Hf-Rh-Cu compound HfRh2Cu (space group P4/mmm, no. 123) by DFT (r2SCAN) => atomic volume 14.6 Å³/atom
RaGa2 (space group P6/mmm) by DFT (r2SCAN) => atomic volume 30.6 Å³/atom